DFT results

Q: What does PBEsol give for TiNiAl2 in Fm-3m (at 4.5 gigapascals) (remark: doubtful)?
A: The magnetic moment per atom is 0.05 Bohr magnetons per atom.